At the r²SCAN+rVV10 level, aniline adsorbed on hydroxylated α-Al2O3(0001), with 15.3 bridging OH per nm² (coverage 0.73 per nm², intact) shows a shortest hydrogen bond (O-H···N, from the surface's H to the acceptor) of 2.02 Å and a largest change in C-N bond length on adsorption of 0.010 Å. According to r²SCAN+rVV10, HF adsorbed on amorphous SiO2 with 4.1 F per nm² (coverage 0.69 per nm², intact) (remark: one small patch, and a learned potential made the glass; the surface is metastable, as it has a lower form) has a shortest hydrogen bond (F-H···O, from the adsorbate's H to the acceptor) of 1.72 Å and a largest change in F-H bond length on adsorption of 0.018 Å. At the r²SCAN+rVV10 level, HCl adsorbate on a bare α-MoO₃(010) slab (coverage 0.77 per nm², intact) shows a shortest hydrogen bond (Cl-H···O, from the adsorbate's H to the acceptor) of 2.19 Å and a largest change in Cl-H bond length on adsorption of 0.005 Å. According to r²SCAN+rVV10, MeSO3H adsorbed on amorphous Si3N4 with 4.3 NH2 and 4.3 NH per nm² (coverage 0.86 per nm², intact) (remark: one small patch, and a learned potential made the glass; the surface is metastable, as it has a lower form; at best metastable, as a reacted form is lower in r2SCAN+rVV10) has a shortest hydrogen bond (N-H···O, from the surface's H to the acceptor) of 2.08 Å and a largest change in S-C bond length on adsorption of -0.016 Å. At the r²SCAN+rVV10 level, atomic Cl adsorbed on GaN(10-10), with one NH2 on each top Ga and one H on each top N (coverage 1.01 per nm²) shows a shortest hydrogen bond (N-H···Cl, from the surface's H to the acceptor) of 2.18 Å. At the r²SCAN+rVV10 level, HCl adsorbed on zinc-blende ZnS(110), with one H2S for each top Zn, a third of them split into SH and H (coverage 0.82 per nm², intact) (remark: the surface is metastable, as it has a lower form; at best metastable, as a reacted form is lower in r2SCAN+rVV10) shows a shortest hydrogen bond (Cl-H···S, from the adsorbate's H to the acceptor) of 1.96 Å and a largest change in Cl-H bond length on adsorption of 0.097 Å. At the r²SCAN+rVV10 level, iPrOH adsorbed on Si0.5Ge0.5(100), with OH on each dimer's Si and H on its Ge, on alternate sides of the row (coverage 0.82 per nm², intact) (remark: one random arrangement of the alloy) shows a shortest hydrogen bond (O-H···O, from the surface's H to the acceptor) of 1.71 Å. According to r²SCAN+rVV10, Si(100)-(2×1) with one NH₂ and one H on each dimer (NH₂ all on the same side of the row) and adsorbed HCOOH (coverage 0.85 per nm², intact) (remark: at best metastable, as a reacted form is lower in r2SCAN+rVV10) has a shortest hydrogen bond (O-H···N, from the adsorbate's H to the acceptor) of 1.63 Å, a largest change in O-H bond length on adsorption of 0.064 Å, a largest change in C-O bond length on adsorption of -0.034 Å and a largest change in C-H bond length on adsorption of 0.004 Å. According to r²SCAN+rVV10, H₂S adsorbed on AlN(10-10), with one F on each top Al and one H on each top N (coverage 1.08 per nm², intact) has a shortest hydrogen bond (N-H···S, from the surface's H to the acceptor) of 2.55 Å and a largest change in S-H bond length on adsorption of 0.003 Å. At the r²SCAN+rVV10 level, 2,2,6,6-tetramethyl-3,5-heptanedione (enol) adsorbed on TiN(111), with a full layer of NH in the places of the next N (coverage 0.68 per nm², intact) (remark: an idealized termination) shows a shortest hydrogen bond (N-H···O, from the surface's H to the acceptor) of 2.28 Å.